Compound, Symmetry, System, Method, Remark, Result
TlGeCl3, P212121, -, HSE, -, calculated minimum direct band gap 4.33 eV
K2Os2O9, P-1, -, r2SCAN+U, -, bulk modulus 24 GPa
La2N3H3, Pnma, -, the RPA on formation and cohesion (on r2SCAN's orbitals), -, compound formation energy from RPA total energies -0.84 eV atom⁻¹
Ba25PbF54, Imm2, -, r²SCAN, -, volume per atom 19.9 Å3/atom
Ba2Sr2HfZr3O12, Pc, -, r²SCAN, -, theoretical density 6.33 g/cm3; energy above the lowest-energy combination of other phases 12 meV atom⁻¹; cohesive energy 6.86 eV atom⁻¹
TlSbTeO6, P-31c, -, r²SCAN, -, volume per atom 16.7 Å3/atom
K3Cu(CN)4 (potassium tetracyanocuprate(I)), R3c, -, r2SCAN+rVV10, -, E_form -0.34 eV atom⁻¹
Sr3SnSeS3, Pmn21, (010) surface, r²SCAN, -, IP 4.40 eV
Mg2SnSe4, Fd-3m, interstitial Ag (Ag_{i}), r2SCAN+rVV10, in a cell of 14 atoms, binding energy of an extra silver atom to the host lattice -0.75 eV; volume change on inserting one Ag atom 27.9 Å³
MoO3 (molybdenum(VI) oxide), I23, -, r²SCAN, -, modulus of rigidity 32 GPa; E 76 GPa
Sr7Bi2Sn23O32, P1, (010) surface, r²SCAN, may be polar, surface formation energy 0.37 J/m2
Mg11Mo12O48, C2/m, -, r2SCAN+U, -, total magnetic moment per atom 0.00 μB per atom
ZrSeS, Imma, -, r2SCAN+rVV10, -, volume per atom 24.7 Å3/atom
InTiTaO6, P312, (11-22) surface, r²SCAN, -, surface formation energy 1.07 J/m2
TlAgI2, I4/mcm, -, r²SCAN, -, E_form -0.54 eV atom⁻¹
RbIn2Te4, Cmce, -, r2SCAN+rVV10, -, elongation of the equilibrium crystal shape 1.61; flatness of the equilibrium crystal shape 1.01; fraction of the Wulff shape covered by the predominant {hkl} family 29 %; Wulff-shape surface energy Σγ_hkl A_hkl/ΣA_hkl 0.30 J/m2; E_form (5 nm NP) -0.525 eV atom⁻¹; sphericity of the equilibrium crystal shape 0.90